Calculated properties

Compound  Space group  Theory  Result
NaTl5Br6  C2/m, no. 12  r²SCAN+rVV10  average net Bader charge per Na atom 0.88 e; average net Bader charge per Tl atom 0.67 e; average net Bader charge per Br atom -0.70 e
ZrTe4  P4/mcc  r²SCAN+rVV10  absorption cross section per unit volume of a small sphere in water from 400 to 700 nm 9.2 μm²/μm³; absorption cross section per unit volume of a small sphere in water from 700 to 1350 nm 5.4 μm²/μm³
MgHF  Pmn21  r²SCAN  ΔE_hull 20 meV per atom; cohesive energy 3.67 eV per atom; calculated density 2.33 g/cm3
U2AmO6  P2, no. 3  r²SCAN+U shifted to the HSE06 gap  refractive index at 589 nm nearly normal to the bc plane 1.87; refractive index at 589 nm for light polarized along b 2.27; principal refractive index at 589 nm (axis inclined 5° to c) 2.39